{"compound": "the reaction 2 MoOCl4(g) + 3 SiH4(g) → Mo(s) + MoO2Cl2(g) + 3 SiCl2(g) + 6 H2(g)", "method": "r2SCAN+rVV10//rev-vdW-DF2", "remark": "this method missed its lab check, putting depositions too far uphill", "electronic energy change of the reaction, ΔE [eV]": 1.31, "free energy of reaction, ΔGr, at 200 °C and a partial pressure of 1 bar for each gas [eV]": -2.23, "free energy of reaction, ΔGr, at 300 °C and a partial pressure of 1 bar for each gas [eV]": -2.90, "free energy of reaction, ΔGr, at 400 °C and a partial pressure of 1 bar for each gas [eV]": -3.57}
{"compound": "reaction Ni(acac)2(g) + 23/2 O2(g) → Ni(s) + 10 CO2(g) + 7 H2O(g)", "system": "acac: acetylacetonate", "method": "r2SCAN+rVV10//rev-vdW-DF2", "remark": "this method missed its lab check, putting depositions too far uphill", "electronic energy change of the reaction, ΔE [eV]": -46.30, "free energy of reaction, ΔGr, at 200 °C and a partial pressure of 1 bar for each gas [eV]": -48.94, "free energy of reaction, ΔGr, at 300 °C and a partial pressure of 1 bar for each gas [eV]": -49.53, "free energy of reaction, ΔGr, at 400 °C and a partial pressure of 1 bar for each gas [eV]": -50.11}